Calculated properties

| Formula | Space group | Theory | Lowest optical-branch frequency at the BZ center (negative for an imaginary mode) [cm-1] |
|---|---|---|---|
| monoclinic Nb4Ti | C2/m | r²SCAN | 86.83 |